Simulation summary

Crystal	Space group	System	Functional	Remark	Result
CdCo7O8	Cm	-	r2SCAN	-	magnetization M 0.19 μB/atom
AlMoTaTi	F-43m	-	PBEsol	doubtful	average DOS within approximately ±0.2 eV of the Fermi level 0.365 states/eV per atom; average electron speed at the Fermi level 2.246 10⁵ m/s
GeSi5C6	P3m1	on the lattice of SnSi5C6	PBE	-	frequency of the lowest Γ-point optical mode (negative values denote imaginary frequencies) 117.9 1/cm; one-third of the trace of the high-frequency dielectric tensor 7.464; n<sub>∞</sub> (orientational average) 2.732; birefringence (n<sub>e</sub> − n<sub>o</sub>) 0.061
MnTl<sub>4</sub>AgF<sub>9</sub>	Pmc2<sub>1</sub>	-	PBE+U	-	magnetization M 0.20 μB/atom
YGdN<sub>2</sub>	P-6m2	at 15 GPa	PET-OMat-S (machine-learned potential)	-	frequency of the lowest Γ-point optical mode (negative values denote imaginary frequencies) 151.6 1/cm
FeKSe<sub>2</sub>	C2/c	+1.5% biaxial strain in the (001) plane, other dimensions held	PBEsol	-	computed minimum direct band gap 0.523 eV
Al<sub>2</sub>W<sub>3</sub>Nb<sub>3</sub>	Pmm2	-	PBEsol	-	E<sub>form</sub> -0.14 eV atom⁻¹
TiGeO<sub>4</sub>	F-43m	at 1.5 GPa	r2SCAN	-	frequency of the lowest Γ-point optical mode (negative values denote imaginary frequencies) -83.76 1/cm
ZrSi5N8	I-4	-	LDA	doubtful	m<sub>e</sub>* 1.11 m_0
InAg<sub>2</sub>Lu	Fm-3m	-	PET-OMat-S (machine-learned potential)	-	E<sub>form</sub> -0.33 eV atom⁻¹
AlSc<sub>2</sub>B<sub>3</sub>N<sub>6</sub>	P3m1	-	rev-vdW-DF2	-	average DOS within approximately ±0.4 eV of the Fermi level 0.366 states/eV per atom
Co<sub>7</sub>Mo<sub>3</sub>Nb<sub>3</sub>	R3m	-	PBE	-	E<sub>form</sub> -0.14 eV atom⁻¹